Calculated properties

sodium niobium chloride NaNbCl<sub>6</sub> [P2<sub>1</sub>/c], ultrathin sheet, 1 layer
functional: DFT-PBE
EA: 5.39 eV

indium nitride InN, (110)-oriented film, about 11 Å thick, with Al for the outermost In
functional: MS2
EA: 4.89 eV

(010)-oriented Bi<sub>2</sub>Sb<sub>2</sub>SeTe<sub>5</sub> surface [Cm], 4.3 Å film
functional: DFT-PBEsol
EA: 3.61 eV

(110)-oriented LaSO surface [Cmce], 5.4 Å film
functional: PBEsol+D3(BJ)
EA: 1.72 eV